According to r²SCAN, an O atom (neighbours Zn at 1.94 Å (which has 4 O), Zn at 1.97 Å (5 O), Zn at 1.99 Å (4 O), Zn at 2.06 Å (4 O)) in Ga-Zn-O in the amorphous phase (Ga:Zn at. ratio 1:5) (defect-free, quenched sample 6) (remark: not checked against measurements; a learned potential made the glass) has an O 1s binding energy shift in the initial-state approximation, relative to the O mean in the pristine film of 0.06 eV.

At the r²SCAN level, Sb-doped rutile GeO2 (P42/mnm) with 6.25% of the Ge sites substituted (2.2×10²¹ cm⁻³) (periodic array of neutral dopants, at the undoped r2SCAN lattice) (remark: not checked against measurements) shows an average linear lattice strain if the cell were allowed to relax of 1.024 %, a Δc/c upon cell relaxation of 1.229 %, a lattice strain perpendicular to the c axis upon cell relaxation of 0.922 %, a relative change in lattice parameter per unit dopant concentration of 4.58 Å3 and a calculated bandgap shift caused solely by the dopants' lattice strain of -0.436 eV.